Computed values

orthorhombic InCu3Ga4O8 (Pmm2, No. 25), Si_Ga center (site 1 of 2), 1 in 8
functional: MACE-MPA-0 (machine-learned potential)
substitution energy: -1.38 eV

LaIrO4 (P21/c), Rh substituting for Ir, 1 in 4
functional: N12
remark: doubtful: it includes the strain energy of another functional's geometry
substitution energy: 0.37 eV

SnPtGe (F-43m), As substituting for Ge, 1 in 8
functional: DFT-PBEsol
substitution energy: 0.35 eV

orthorhombic FeAl3Si2 (Pbcn, No. 60), Zn_Al center (10-fold site), 1 in 12
functional: DFT-r2SCAN
substitution energy: 0.36 eV

ZrRh2Cu (Fm-3m), Ni substituting for Cu, 1 in 8
functional: SevenNet-0 (machine-learned potential)
substitution energy: 0.08 eV

rhombohedral InAl6Sb7 (R3m, No. 160), Hg_In center, 1 in 4
functional: DFT (LDA)
remark: doubtful: it includes the strain energy of another functional's geometry
substitution energy: 0.54 eV

tetragonal NbRhCo2 (P4/mmm, No. 123), Cu_Rh center, 1 in 8
functional: DFT-r2SCAN
substitution energy: 0.95 eV

FrLiHgSe2 (I-4m2), Cl substituting for Se, 1 in 10
functional: DFT-PBEsol
substitution energy: -0.21 eV